Calculated properties

In6GaAlN8 (P3m1), -3% uniaxial strain along [0001] by GFN1-xTB (tight binding) -> strain energy 5.315 meV per atom, uniaxial stress (tension positive) -3.478 GPa
InCsClBr (P4mm, No. 99) by DFT-r2SCAN (remark: doubtful) -> reciprocal of the direction-averaged inverse hole effective mass 1.341 m₀
zinc-blende SnGe by DFT-PBEsol (remark: without LO-TO splitting) -> highest phonon wavenumber at q = 0 (without LO–TO splitting) 227 1/cm
WZrHfC (P-6m2, No. 187) by TPSS -> theoretical E_gap 0.00 eV